Calculated properties

Ba5SrMg2Si4O16(001) (space group C2/m) by r²SCAN → surface energy 0.87 J/m^2
Sc3Sb2(001) (space group P4/nmm) by r²SCAN → surface energy 0.62 J/m^2
InAlTe2 (space group I4/mcm), (100) surface by r²SCAN → surface energy 0.16 J/m^2
Na5In2Ga3O10(1-20) (space group P-1) by r²SCAN+rVV10 → surface energy 0.88 J/m^2